{"formula": "HfS", "sg": "I4_1md", "xc": "r²SCAN shifted to the HSE06 gap", "theoretical absorption onset energy minus bandgap [eV]": 0.12, "photon energy hν at the 10 per micron onset of direct absorption [eV]": 1.11, "linear absorption coefficient (direct transitions, 589 nm) [per μm]": 66, "η_max of an ideal 0.5 μm thick solar cell (direct transitions only) [%]": 5.8}
{"formula": "Sr2Cu2ZnO2Se2", "sg": "I4/mmm", "xc": "r²SCAN shifted to the HSE06 gap", "theoretical absorption onset energy minus bandgap [eV]": 0.08, "photon energy hν at the 10 per micron onset of direct absorption [eV]": 3.56, "linear absorption coefficient (direct transitions, 589 nm) [per μm]": 1.4, "η_max of an ideal 0.5 μm thick solar cell (direct transitions only) [%]": 20.0}
{"formula": "C18H18Cu3N18Na2O6", "sg": "P-1", "xc": "r²SCAN+rVV10 shifted to the HSE06 gap", "theoretical absorption onset energy minus bandgap [eV]": 0.18, "photon energy hν at the 10 per micron onset of direct absorption [eV]": 3.38, "linear absorption coefficient (direct transitions, 589 nm) [per μm]": 0.00, "η_max of an ideal 0.5 μm thick solar cell (direct transitions only) [%]": 10.4}
{"formula": "RbNa5P2", "sg": "Immm", "xc": "r²SCAN+rVV10 shifted to the HSE06 gap", "theoretical absorption onset energy minus bandgap [eV]": 0.11, "photon energy hν at the 10 per micron onset of direct absorption [eV]": 1.74, "linear absorption coefficient (direct transitions, 589 nm) [per μm]": 16, "η_max of an ideal 0.5 μm thick solar cell (direct transitions only) [%]": 14.6}
{"formula": "KMn2O4", "sg": "P-1", "xc": "r²SCAN+U shifted to the HSE06 gap", "theoretical absorption onset energy minus bandgap [eV]": 0.58, "photon energy hν at the 10 per micron onset of direct absorption [eV]": 3.97, "linear absorption coefficient (direct transitions, 589 nm) [per μm]": 0.00, "η_max of an ideal 0.5 μm thick solar cell (direct transitions only) [%]": 7.3}
{"formula": "PdBrCl", "sg": "P2_1/c", "xc": "r²SCAN+rVV10 shifted to the HSE06 gap", "theoretical absorption onset energy minus bandgap [eV]": 0.09, "photon energy hν at the 10 per micron onset of direct absorption [eV]": 2.36, "linear absorption coefficient (direct transitions, 589 nm) [per μm]": 0.00, "η_max of an ideal 0.5 μm thick solar cell (direct transitions only) [%]": 15.0}
{"formula": "monoclinic brownmillerite Ca2Co2O5", "sg": "P2/c", "xc": "r²SCAN+U shifted to the HSE06 gap", "theoretical absorption onset energy minus bandgap [eV]": 0.16, "photon energy hν at the 10 per micron onset of direct absorption [eV]": 3.56, "linear absorption coefficient (direct transitions, 589 nm) [per μm]": 0.00, "η_max of an ideal 0.5 μm thick solar cell (direct transitions only) [%]": 11.8}
{"formula": "Na3Ta2NbN6", "sg": "C2/m", "xc": "r²SCAN shifted to the HSE06 gap", "theoretical absorption onset energy minus bandgap [eV]": 0.48, "photon energy hν at the 10 per micron onset of direct absorption [eV]": 2.66, "linear absorption coefficient (direct transitions, 589 nm) [per μm]": 0.00, "η_max of an ideal 0.5 μm thick solar cell (direct transitions only) [%]": 8.6}
{"formula": "AgNiRuF6", "sg": "P-31c", "xc": "r²SCAN+U shifted to the HSE06 gap", "theoretical absorption onset energy minus bandgap [eV]": 0.09, "photon energy hν at the 10 per micron onset of direct absorption [eV]": 4.51, "linear absorption coefficient (direct transitions, 589 nm) [per μm]": 0.00, "η_max of an ideal 0.5 μm thick solar cell (direct transitions only) [%]": 3.2}
{"formula": "K3AgNi2F9", "sg": "C2/m", "xc": "r²SCAN+U shifted to the HSE06 gap", "theoretical absorption onset energy minus bandgap [eV]": 0.02, "photon energy hν at the 10 per micron onset of direct absorption [eV]": 2.46, "linear absorption coefficient (direct transitions, 589 nm) [per μm]": 3.8, "η_max of an ideal 0.5 μm thick solar cell (direct transitions only) [%]": 21.8}
{"formula": "EuYbH2I2", "sg": "P4mm", "xc": "r²SCAN+rVV10 shifted to the HSE06 gap", "theoretical absorption onset energy minus bandgap [eV]": 0.59, "photon energy hν at the 10 per micron onset of direct absorption [eV]": 3.19, "linear absorption coefficient (direct transitions, 589 nm) [per μm]": 0.00, "η_max of an ideal 0.5 μm thick solar cell (direct transitions only) [%]": 9.6}
{"formula": "CsNbBr6", "sg": "C2/c", "xc": "r²SCAN+rVV10 shifted to the HSE06 gap", "theoretical absorption onset energy minus bandgap [eV]": 0.05, "photon energy hν at the 10 per micron onset of direct absorption [eV]": 2.52, "linear absorption coefficient (direct transitions, 589 nm) [per μm]": 0.00, "η_max of an ideal 0.5 μm thick solar cell (direct transitions only) [%]": 13.8}